First-principles data

| Compound | Symmetry | Method | Remark | ΔH_mix relative to Li2CdPd (Fm-3m) and Li2CdSn (Fm-3m) [meV/atom] |
|---|---|---|---|---|
| Li8Cd4SnPd3 | Pm-3m | DFT (LDA) | doubtful: it includes the strain energy of another functional's geometry | 13.04 |